First-principles data

NaAgCaCl4 (Imma) / r²SCAN+rVV10 / cell volume per atom 26 A^3/atom
MgRhIn4 (I4/mcm, no. 140) / r2SCAN meta-GGA / mean atoms-in-molecules (AIM) basin volume for Mg 6.5 Å3 / mean atoms-in-molecules (AIM) basin volume for Rh 23.6 Å3 / mean atoms-in-molecules (AIM) basin volume for In 24.9 Å3
PdPtIn (C2/m) / r2SCAN meta-GGA / absorptive part of the interband relative permittivity at 0.5 eV 34 / absorptive part of the interband relative permittivity at 0.75 eV 29 / absorptive part of the interband relative permittivity at 1 eV 25 / absorptive part of the interband relative permittivity at 1.25 eV 24 / absorptive part of the interband relative permittivity at 1.5 eV 23 / absorptive part of the interband relative permittivity at 2 eV 20
Pd5ZnAs (P4/mmm, no. 123) / r2SCAN meta-GGA / formation energy per atom -0.4 eV per atom
MnRhAl2 (P4/mmm, no. 123) / r2SCAN meta-GGA / magnetic moment per atom 0.0 μ_B/atom
YNiGa3Al (Cmcm, no. 63) / r2SCAN meta-GGA / reflectance at 450 nm 58 % / reflectance at 550 nm 58 % / reflectance at 633 nm 59 % / reflectance at 650 nm 59 %
TaCoIr (C2/m, no. 12) / r2SCAN meta-GGA / Bader partial charge averaged over Ta sites 1.51 e / Bader partial charge averaged over Co sites -0.03 e / Bader partial charge averaged over Ir sites -1.48 e
Cs3Er2I9 (P63/mmc) / HSE06 hybrid DFT (remark: 4f levels left out) / calculated direct band gap 3.54 eV / calculated electronic band gap Eg with SOC included 3.34 eV / calculated SOC-corrected minimum direct gap 3.34 eV